crystal; symmetry; method; result; experiment
BaSb2SrZn; Cmc21; r2SCAN; "ρ 5.199 g/cm3; mean NN distance 3.038 angstrom; unit cell dimension a 4.736 angstrom; length of lattice vector b 18.23 angstrom; c 7.900 angstrom; mean distance between the Sb site and its first-shell neighbors 3.175 angstrom"; -
AgBaH6Ir; F-43m; r2SCAN; "ρ 6.668 g/cm3; mean NN distance 1.901 angstrom; unit cell dimension a 7.616 angstrom; average nearest-neighbor distance at the 12-coordinate Ag site 2.703 angstrom"; -
BaPbTe2; R-3m; r2SCAN; "ρ 6.315 g/cm3; mean NN distance 3.365 angstrom; unit cell dimension a 4.813 angstrom; c 23.59 angstrom; average nearest-neighbor distance at the 6-coordinate Ba site 3.486 angstrom"; -
molybdenum tetraboride; P63/mmc; r2SCAN; "ρ 5.608 g/cm3; mean NN distance 1.820 angstrom; unit cell dimension a 2.947 angstrom; c 10.96 angstrom; average nearest-neighbor distance at the 8-coordinate Mo site 2.272 angstrom"; density 6.176 g/cm³
Zr3Cd3Cu2; P-62m; PBEsol; "ρ 8.256 g/cm3; mean NN distance 2.807 angstrom; unit cell dimension a 7.514 angstrom; c 3.035 angstrom; average nearest-neighbor distance at the 10-coordinate Cd site 3.032 angstrom"; -
Cd2O6SbY; R3; r2SCAN; "ρ 6.703 g/cm3; mean NN distance 2.062 angstrom; unit cell dimension a 5.599 angstrom; c 14.55 angstrom; average nearest-neighbor distance at the 6-coordinate Sb site 1.997 angstrom"; -
Cd3HgMgS5; R3m; r2SCAN; "ρ 4.804 g/cm3; mean NN distance 2.518 angstrom; unit cell dimension a 4.135 angstrom; c 50.59 angstrom; average nearest-neighbor distance at the 4-coordinate S site 2.532 angstrom"; -
Pb3S2Se2Sn; C2/m; r2SCAN; "ρ 7.266 g/cm3; mean NN distance 2.984 angstrom; unit cell dimension a 14.17 angstrom; length of lattice vector b 4.270 angstrom; c 7.384 angstrom; β angle of the conventional unit cell 99.97 deg"; -